Computed values

We ran r2SCAN+rVV10 on a C atom (in C10H10Y; bonded to H, 2 C and Y; one of 10 alike) of the adsorbed product of the step O-H* + YCp3 → O-Y(C5H5)2* + CpH on α-cristobalite SiO2(101) with 4.9 single silanols per nm² (coverage 0.61 per nm²) (remark: the product may have lower forms) and found that its length of the C–H bond is 1.08 Å, its internuclear distance of the carbon-carbon bond is 1.41 Å, its length of the C–Y bond is 2.66 Å and its z − z(top heavy atom of the adsorbate-free surface) is 3.3 Å.
We ran r2SCAN+rVV10 on a C atom (in C6H14N; bonded to H, N and 2 C; one of 2 alike) of the adsorbed product of the step SiH3(NiPr2) → SiH3* + NiPr2* on pristine GaAs (110) facet (coverage 0.74 per nm²) (remark: the product may have lower forms) and found that its length of the C–H bond is 1.10 Å, its length of the C–N bond is 1.46 Å, its internuclear distance of the carbon-carbon bond is 1.53 Å and its z − z(top heavy atom of the adsorbate-free surface) is 2.1 Å.
We ran r2SCAN+rVV10 on a C atom (bonded to H and 2 C, and to Rh of the surface; one of 6 alike) of intact adsorbed CoCp2 on bare Rh(111) (coverage 1.01 per nm²) (remark: partly dissociated, with a bond stretched by over 18%; includes a rearrangement of the slab) and found that its length of the C–H bond is 1.08 Å, its shortest C-C bond distance is 1.43 Å, its longest C–C bond is 1.47 Å, its C–Rh(surf) bond length is 2.16 Å and its z − z(top heavy atom of the adsorbate-free surface) is 2.2 Å.
When a C atom (in a molecule with no bond to the surface; bonded to 3 H and Si; one of 2 alike) of intact adsorbed SiMe2(NMe2)2 on Ru(0001)-(1×1)-H with H in all fcc hollows (coverage 0.99 per nm²) is calculated with r2SCAN+rVV10 (remark: at best metastable, as a reacted form is lower), the length of the C–H bond is 1.09 Å, the length of the C–Si bond is 1.88 Å and the z − z(top heavy atom of the adsorbate-free surface) is 6.0 Å.
When a C atom (in C10H24N3W; bonded to 3 H and C; one of 6 alike) of the adsorbed product of the step W(NtBu)2(NMe2)2 → W(NtBu)2(NMe2)* + NMe2* on pristine TiN (100) facet (coverage 0.86 per nm²) is calculated with r2SCAN+rVV10 (remark: the product may have lower forms), the length of the C–H bond is 1.09 Å, the internuclear distance of the carbon-carbon bond is 1.53 Å and the z − z(top heavy atom of the adsorbate-free surface) is 3.5 Å.
We ran r2SCAN+rVV10 on a C atom (in C2H6Al; bonded to 3 H and Al) of the adsorbed product of the step AlHMe2 → AlMe2* + H* on clean Mo(110) (coverage 0.89 per nm²) (remark: the product may have lower forms) and found that its length of the C–H bond is 1.09 Å, its length of the C–Al bond is 1.96 Å and its z − z(top heavy atom of the adsorbate-free surface) is 3.9 Å.
When a C atom (in C3H7AlO; bonded to H, O and 2 C) of the adsorbed product of the step O-H* + O-AlMe(OiPr)* → (O)2Al(OiPr)* + CH4 (earlier: AlMe2(OiPr) monomer binds at O-H and loses Me as CH4) on hydroxylated hexagonal La2O3(0001), with 10.0 OH per nm² (coverage 0.83 per nm²) is calculated with r2SCAN+rVV10 (remark: one of several forms of this termination; the surface is metastable, as it has a lower form; the product may have lower forms), the length of the C–H bond is 1.10 Å, the length of the C–O bond is 1.41 Å, the shortest C-C bond distance is 1.52 Å, the longest C–C bond is 1.53 Å and the z − z(top heavy atom of the adsorbate-free surface) is 2.5 Å.
When a C atom (bonded to H, 2 C and Mg; one of 5 alike) of intact adsorbed MgCp2 on hydroxylated monoclinic ZrO2(-111), with 4.5 bridging OH per nm² (coverage 0.75 per nm²) is calculated with r2SCAN+rVV10 (remark: partly dissociated, with a bond stretched by over 18%; a bond of the surface opens), the length of the C–H bond is 1.08 Å, the shortest C-C bond distance is 1.41 Å, the longest C–C bond is 1.43 Å, the length of the C–Mg bond is 2.32 Å and the z − z(top heavy atom of the adsorbate-free surface) is 2.4 Å.
We ran r2SCAN+rVV10 on a C atom (in C3H10AlN2O; bonded to H, O and 2 C) of the adsorbed product of the step N-AlMe(OiPr)* + N2H4 → N-Al(OiPr)(NHNH2)* + CH4 (earlier: AlMe2(OiPr) monomer binds at N-H and loses Me as CH4) on AlN(10-10) fully covered with Al-NH₂ and N-H groups (one NH₂ per top Al, one H per top N) (coverage 1.08 per nm²) (remark: the product may have lower forms) and found that its length of the C–H bond is 1.11 Å, its length of the C–O bond is 1.41 Å, its internuclear distance of the carbon-carbon bond is 1.53 Å and its z − z(top heavy atom of the adsorbate-free surface) is 2.2 Å.
When a C atom (bonded to 3 H and C; one of 4 alike) of intact adsorbed Hf(NEtMe)4 on clean β-Si₃N₄(0001) surface (coverage 0.67 per nm²) is calculated with r2SCAN+rVV10 (remark: the surface is metastable, as it has a lower form; partly dissociated, with a bond stretched by over 18%), the length of the C–H bond is 1.09 Å, the internuclear distance of the carbon-carbon bond is 1.52 Å and the z − z(top heavy atom of the adsorbate-free surface) is 2.7 Å.
We ran r2SCAN+rVV10 on a C atom (bonded to 3 H and C; one of 6 alike) of intact adsorbed W(NtBu)2(NMe2)2 on a-Al₂O₃ with OH coverage of 7.2 nm⁻² (coverage 0.45 per nm²) (remark: one small patch, and a learned potential made the glass; the surface is metastable, as it has a lower form; at best metastable, as a reacted form is lower) and found that its length of the C–H bond is 1.09 Å, its internuclear distance of the carbon-carbon bond is 1.53 Å and its z − z(top heavy atom of the adsorbate-free surface) is 4.3 Å.
When a C atom (bonded to 3 H and C; one of 3 alike) of intact adsorbed NEt3 on bare W(110) (coverage 0.88 per nm²) is calculated with r2SCAN+rVV10, the length of the C–H bond is 1.09 Å, the internuclear distance of the carbon-carbon bond is 1.52 Å and the z − z(top heavy atom of the adsorbate-free surface) is 4.4 Å.
We ran r2SCAN+rVV10 on a C atom (bonded to 3 H and Cl) of intact adsorbed CH3Cl on clean Cu(111) (coverage 1.14 per nm²) and found that its length of the C–H bond is 1.09 Å, its length of the C–Cl bond is 1.80 Å and its z − z(top heavy atom of the adsorbate-free surface) is 3.2 Å.
When a C atom (bonded to 3 H and Si; one of 3 alike) of intact adsorbed SiHMe3 on amorphous HfO₂ bearing 6.7 fluorine atoms per square nanometer (coverage 0.84 per nm²) is calculated with r2SCAN+rVV10 (remark: one small patch, and a learned potential made the glass; the surface is metastable, as it has a lower form), the length of the C–H bond is 1.09 Å, the length of the C–Si bond is 1.86 Å and the z − z(top heavy atom of the adsorbate-free surface) is -0.6 Å.
We ran r2SCAN+rVV10 on a C atom (in C2H5S; bonded to 3 H and C) of reacted EtSH (split into C2H5S (on Ni) and H (on Ni)) on clean Ni(111) (coverage 1.20 per nm²) (remark: other products may be lower) and found that its length of the C–H bond is 1.09 Å, its internuclear distance of the carbon-carbon bond is 1.51 Å and its z − z(top heavy atom of the adsorbate-free surface) is 3.4 Å.
When a C atom (bonded to 3 H and C; one of 2 alike) of intact adsorbed iPrOH on clean, dimerized Si₀.₅Ge₀.₅(100) with p(2x2) dimer buckling (coverage 0.82 per nm²) is calculated with r2SCAN+rVV10 (remark: one random arrangement of the alloy), the length of the C–H bond is 1.09 Å, the internuclear distance of the carbon-carbon bond is 1.50 Å and the z − z(top heavy atom of the adsorbate-free surface) is 1.9 Å.